| crystal | space group | case | theory | remark | result |
|---|---|---|---|---|---|
| ZnInGaO4 | R3m | Sn on Zn's site, with the pure elements as reservoirs | r2SCAN with HSE06 band edges | not checked against measurements | formation energy with Fermi level in mid gap -1.35 eV; most stable charge with Fermi level in mid gap 2 e |
| gas-phase reaction Ga(NMe2)(OH)2 → Ga(OH)2 + NMe2 | - | - | a collision-limit estimate on ωB97M-V//PBE0-D3(BJ) | not checked against measurements | log10 of an upper bound on the high-pressure rate constant in s⁻¹ (200 °C) -14.0; log10 of an upper bound on the high-pressure rate constant in s⁻¹ (300 °C) -8.3; log10 of an upper bound on the high-pressure rate constant in s⁻¹ (400 °C) -4.3 |